{"formula": "Ti₃Cu₄Ge₂ (titanium copper germanide)", "sg": "#189", "xc": "MACE-MPA-0 (machine-learned potential)", "elastic stiffness constant C44 [GPa]": 79.73, "Hill-averaged Poisson ratio": 0.306, "longitudinal wave velocity of the polycrystalline aggregate [km s⁻¹]": 5.598, "transverse sound velocity vt of the polycrystalline aggregate [km s⁻¹]": 2.959, "ΘD (elastic) [K]": 405.8}
{"formula": "RbSnInCl₆ (rubidium tin indium chloride)", "sg": "#149", "xc": "HISS", "elastic stiffness constant C44 [GPa]": 5.57, "Hill-averaged Poisson ratio": 0.409, "longitudinal wave velocity of the polycrystalline aggregate [km s⁻¹]": 2.441, "transverse sound velocity vt of the polycrystalline aggregate [km s⁻¹]": 0.956, "ΘD (elastic) [K]": 99.48}
{"formula": "hexagonal close-packed Pd", "expt.": "Pd (Fm-3m): Poisson's ratio 0.393 (polycrystal, static optical interferometry), Debye temperature 274 K (bulk value); Pd (fcc, Fm-3m): longitudinal speed of sound 4540 m/s (293 K), transverse speed of sound 1900 m/s", "xc": "PET-OMAD-S (machine-learned potential)", "elastic stiffness constant C44 [GPa]": 28.78, "Hill-averaged Poisson ratio": 0.417, "longitudinal wave velocity of the polycrystalline aggregate [km s⁻¹]": 4.465, "transverse sound velocity vt of the polycrystalline aggregate [km s⁻¹]": 1.682, "ΘD (elastic) [K]": 232.4}
{"formula": "MgPd₂As (magnesium palladium arsenide)", "sg": "#225", "xc": "DFT (LDA)", "elastic stiffness constant C44 [GPa]": 51.44, "Hill-averaged Poisson ratio": 0.399, "longitudinal wave velocity of the polycrystalline aggregate [km s⁻¹]": 4.567, "transverse sound velocity vt of the polycrystalline aggregate [km s⁻¹]": 1.872, "ΘD (elastic) [K]": 255.8}
{"formula": "K₂LiAs (potassium lithium arsenide)", "sg": "#160", "xc": "PET-MAD-S 1.6 (machine-learned potential)", "elastic stiffness constant C44 [GPa]": 9.20, "Hill-averaged Poisson ratio": 0.212, "longitudinal wave velocity of the polycrystalline aggregate [km s⁻¹]": 3.360, "transverse sound velocity vt of the polycrystalline aggregate [km s⁻¹]": 2.032, "ΘD (elastic) [K]": 215.6}
{"formula": "Sc₂AlGaN₄ (scandium aluminum gallium nitride)", "sg": "#160", "xc": "PET-OMat-S (machine-learned potential)", "elastic stiffness constant C44 [GPa]": 107.9, "Hill-averaged Poisson ratio": 0.247, "longitudinal wave velocity of the polycrystalline aggregate [km s⁻¹]": 8.683, "transverse sound velocity vt of the polycrystalline aggregate [km s⁻¹]": 5.035, "ΘD (elastic) [K]": 764.1}
{"formula": "BaRuP (barium ruthenium phosphide)", "sg": "#129", "xc": "MACE-MPA-0 (machine-learned potential)", "elastic stiffness constant C44 [GPa]": 2.65, "Hill-averaged Poisson ratio": 0.290}
{"formula": "Nb-Ti-Mn compound Nb₂Ti₃Mn", "sg": "#166", "xc": "SevenNet-l3i5 (machine-learned potential)", "remark": "doubtful: it relaxed to a cell whose proportions differ from the given one's by over 8%", "elastic stiffness constant C44 [GPa]": 29.14, "Hill-averaged Poisson ratio": 0.403, "longitudinal wave velocity of the polycrystalline aggregate [km s⁻¹]": 5.227, "transverse sound velocity vt of the polycrystalline aggregate [km s⁻¹]": 2.108, "ΘD (elastic) [K]": 282.0}
{"formula": "Sr₃Se₂Te", "sg": "#164", "xc": "PET-OMat-S+D3(BJ) (machine-learned potential)", "elastic stiffness constant C44 [GPa]": 36.15, "Hill-averaged Poisson ratio": 0.235, "longitudinal wave velocity of the polycrystalline aggregate [km s⁻¹]": 4.037, "transverse sound velocity vt of the polycrystalline aggregate [km s⁻¹]": 2.376, "ΘD (elastic) [K]": 246.8}
{"formula": "InGaAlN₃ (indium gallium aluminum nitride)", "sg": "#156", "xc": "PET-OMat-S (machine-learned potential)", "elastic stiffness constant C44 [GPa]": 72.23, "Hill-averaged Poisson ratio": 0.263, "Vickers hardness (empirical model) [GPa]": 12.98, "longitudinal wave velocity of the polycrystalline aggregate [km s⁻¹]": 6.971, "transverse sound velocity vt of the polycrystalline aggregate [km s⁻¹]": 3.954, "ΘD (elastic) [K]": 560.1}
{"formula": "Ga₂Al₄P₅As", "sg": "#156", "xc": "GFN1-xTB (tight binding)", "elastic stiffness constant C44 [GPa]": 31.30, "Hill-averaged Poisson ratio": 0.266, "Vickers hardness (empirical model) [GPa]": 5.371, "longitudinal wave velocity of the polycrystalline aggregate [km s⁻¹]": 6.073, "transverse sound velocity vt of the polycrystalline aggregate [km s⁻¹]": 3.427, "ΘD (elastic) [K]": 406.3}
{"formula": "Nb4Al3", "sg": "P6/mmm", "xc": "PET-MAD-S 1.6 (machine-learned potential)", "elastic stiffness constant C44 [GPa]": 106.5, "Hill-averaged Poisson ratio": 0.216, "longitudinal wave velocity of the polycrystalline aggregate [km s⁻¹]": 6.716, "transverse sound velocity vt of the polycrystalline aggregate [km s⁻¹]": 4.042, "ΘD (elastic) [K]": 520.4}
{"formula": "CoInSb (cobalt indium antimonide)", "sg": "#216", "xc": "DFT-PBEsol", "elastic stiffness constant C44 [GPa]": 32.81, "isotropically averaged Drude plasma energy [eV]": 4.739, "⟨ρλ⟩ (orientational average) [10⁻¹⁶ Ω m²]": 11.74, "Hill-averaged Poisson ratio": 0.333, "longitudinal wave velocity of the polycrystalline aggregate [km s⁻¹]": 4.307, "transverse sound velocity vt of the polycrystalline aggregate [km s⁻¹]": 2.154}
{"formula": "Ta-Ru-Cu compound TaRuCu₂", "sg": "#139", "xc": "PET-MAD-S 1.6 (machine-learned potential)", "elastic stiffness constant C44 [GPa]": 114.5, "Hill-averaged Poisson ratio": 0.375, "longitudinal wave velocity of the polycrystalline aggregate [km s⁻¹]": 4.550, "transverse sound velocity vt of the polycrystalline aggregate [km s⁻¹]": 2.035, "ΘD (elastic) [K]": 286.2}
{"formula": "La₂RuAlO₆ (lanthanum ruthenium aluminum oxide)", "sg": "#148", "xc": "MACE-MPA-0 (machine-learned potential)", "elastic stiffness constant C44 [GPa]": 56.18, "Hill-averaged Poisson ratio": 0.361, "longitudinal wave velocity of the polycrystalline aggregate [km s⁻¹]": 5.948, "transverse sound velocity vt of the polycrystalline aggregate [km s⁻¹]": 2.776, "ΘD (elastic) [K]": 406.8}
{"formula": "ZnPtAs", "sg": "F-43m", "xc": "HSE03+SOC", "elastic stiffness constant C44 [GPa]": 14.49, "Hill-averaged Poisson ratio": 0.450, "longitudinal wave velocity of the polycrystalline aggregate [km s⁻¹]": 3.750, "transverse sound velocity vt of the polycrystalline aggregate [km s⁻¹]": 1.134, "ΘD (elastic) [K]": 147.8}
{"formula": "Hf-Mo-W-Co compound Hf₆MoWCo₄", "sg": "#139", "xc": "PET-OMat-S (machine-learned potential)", "elastic stiffness constant C44 [GPa]": 55.49, "Hill-averaged Poisson ratio": 0.338, "longitudinal wave velocity of the polycrystalline aggregate [km s⁻¹]": 4.217, "transverse sound velocity vt of the polycrystalline aggregate [km s⁻¹]": 2.089, "ΘD (elastic) [K]": 273.6}
{"formula": "Nb-V compound Nb₇V", "sg": "#139", "xc": "GFN1-xTB (tight binding)", "elastic stiffness constant C44 [GPa]": 56.36, "Hill-averaged Poisson ratio": 0.347, "longitudinal wave velocity of the polycrystalline aggregate [km s⁻¹]": 4.644, "transverse sound velocity vt of the polycrystalline aggregate [km s⁻¹]": 2.246, "ΘD (elastic) [K]": 288.7}
{"formula": "LiCu₂Si (lithium copper silicide)", "sg": "#225", "xc": "DFT-PBEsol", "elastic stiffness constant C44 [GPa]": 106.2, "Hill-averaged Poisson ratio": 0.277, "longitudinal wave velocity of the polycrystalline aggregate [km s⁻¹]": 5.853, "transverse sound velocity vt of the polycrystalline aggregate [km s⁻¹]": 3.251, "ΘD (elastic) [K]": 477.6}
{"formula": "MgSc3Cu2", "sg": "P4/mmm", "xc": "PET-MAD-S 1.6 (machine-learned potential)", "elastic stiffness constant C44 [GPa]": 45.03, "Hill-averaged Poisson ratio": 0.284, "longitudinal wave velocity of the polycrystalline aggregate [km s⁻¹]": 4.969, "transverse sound velocity vt of the polycrystalline aggregate [km s⁻¹]": 2.727, "ΘD (elastic) [K]": 338.4}
{"formula": "CaCuAl", "sg": "P4/nmm", "xc": "PET-MAD-S 1.6 (machine-learned potential)", "elastic stiffness constant C44 [GPa]": 38.55, "Hill-averaged Poisson ratio": 0.241, "longitudinal wave velocity of the polycrystalline aggregate [km s⁻¹]": 4.970, "transverse sound velocity vt of the polycrystalline aggregate [km s⁻¹]": 2.904, "ΘD (elastic) [K]": 347.3}
{"formula": "Cr-Fe compound CrFe₄", "sg": "#139", "xc": "PET-OMat-S (machine-learned potential)", "elastic stiffness constant C44 [GPa]": 111.0, "Hill-averaged Poisson ratio": 0.262, "longitudinal wave velocity of the polycrystalline aggregate [km s⁻¹]": 5.562, "transverse sound velocity vt of the polycrystalline aggregate [km s⁻¹]": 3.159, "ΘD (elastic) [K]": 464.6}
{"formula": "La-Rh-Zn compound LaRh₂Zn₃", "sg": "#191", "xc": "PET-MAD-S 1.6 (machine-learned potential)", "elastic stiffness constant C44 [GPa]": 59.20, "Hill-averaged Poisson ratio": 0.355, "longitudinal wave velocity of the polycrystalline aggregate [km s⁻¹]": 4.158, "transverse sound velocity vt of the polycrystalline aggregate [km s⁻¹]": 1.972, "ΘD (elastic) [K]": 255.1}
{"formula": "K₄TeSe", "sg": "#123", "xc": "PET-OMAD-S (machine-learned potential)", "elastic stiffness constant C44 [GPa]": 8.13, "Hill-averaged Poisson ratio": 0.275, "longitudinal wave velocity of the polycrystalline aggregate [km s⁻¹]": 3.219, "transverse sound velocity vt of the polycrystalline aggregate [km s⁻¹]": 1.792, "ΘD (elastic) [K]": 173.3}
{"formula": "BaCuAs (barium copper arsenide)", "sg": "#187", "xc": "DFT (LDA)", "elastic stiffness constant C44 [GPa]": 34.41, "Hill-averaged Poisson ratio": 0.251, "longitudinal wave velocity of the polycrystalline aggregate [km s⁻¹]": 4.240, "transverse sound velocity vt of the polycrystalline aggregate [km s⁻¹]": 2.446, "ΘD (elastic) [K]": 282.2}
{"formula": "Mg-Ti-Au-Pd compound MgTiAuPd", "sg": "#216", "xc": "DFT-PBEsol", "elastic stiffness constant C44 [GPa]": 68.60, "isotropically averaged Drude plasma energy [eV]": 4.561, "⟨ρλ⟩ (orientational average) [10⁻¹⁶ Ω m²]": 10.05, "Hill-averaged Poisson ratio": 0.352, "longitudinal wave velocity of the polycrystalline aggregate [km s⁻¹]": 4.502, "transverse sound velocity vt of the polycrystalline aggregate [km s⁻¹]": 2.151}
{"formula": "Ta-Zn-Al compound TaZnAl₂", "sg": "#139", "xc": "SevenNet-l3i5 (machine-learned potential)", "elastic stiffness constant C44 [GPa]": 50.02, "Hill-averaged Poisson ratio": 0.370, "longitudinal wave velocity of the polycrystalline aggregate [km s⁻¹]": 4.802, "transverse sound velocity vt of the polycrystalline aggregate [km s⁻¹]": 2.183, "ΘD (elastic) [K]": 293.0}
{"formula": "CsKNaP (cesium potassium sodium phosphide)", "sg": "#164", "xc": "MACE-MPA-0 (machine-learned potential)", "elastic stiffness constant C44 [GPa]": 6.61, "Hill-averaged Poisson ratio": 0.235, "longitudinal wave velocity of the polycrystalline aggregate [km s⁻¹]": 3.127, "transverse sound velocity vt of the polycrystalline aggregate [km s⁻¹]": 1.840, "ΘD (elastic) [K]": 184.0}
{"formula": "Rh₂Ni₄AlGe₅ (rhodium nickel aluminum germanide)", "sg": "#139", "xc": "PET-OMat-S (machine-learned potential)", "elastic stiffness constant C44 [GPa]": 18.44, "Hill-averaged Poisson ratio": 0.432, "longitudinal wave velocity of the polycrystalline aggregate [km s⁻¹]": 4.506, "transverse sound velocity vt of the polycrystalline aggregate [km s⁻¹]": 1.558, "ΘD (elastic) [K]": 222.6}
{"formula": "Mg₂SnGeSe₆", "sg": "#146", "xc": "SevenNet-l3i5 (machine-learned potential)", "elastic stiffness constant C44 [GPa]": 11.06, "Hill-averaged Poisson ratio": 0.374, "longitudinal wave velocity of the polycrystalline aggregate [km s⁻¹]": 3.865, "transverse sound velocity vt of the polycrystalline aggregate [km s⁻¹]": 1.734, "ΘD (elastic) [K]": 200.8}
{"formula": "Mg2ScZn", "sg": "P4mm", "xc": "PET-OMat-S (machine-learned potential)", "elastic stiffness constant C44 [GPa]": 48.34, "Hill-averaged Poisson ratio": 0.246, "longitudinal wave velocity of the polycrystalline aggregate [km s⁻¹]": 5.261, "transverse sound velocity vt of the polycrystalline aggregate [km s⁻¹]": 3.052, "ΘD (elastic) [K]": 367.0}
{"formula": "Ti₄AlSiN₂", "sg": "#187", "xc": "PET-MAD-S 1.6 (machine-learned potential)", "elastic stiffness constant C44 [GPa]": 146.6, "Hill-averaged Poisson ratio": 0.201, "longitudinal wave velocity of the polycrystalline aggregate [km s⁻¹]": 8.299, "transverse sound velocity vt of the polycrystalline aggregate [km s⁻¹]": 5.077, "ΘD (elastic) [K]": 713.9}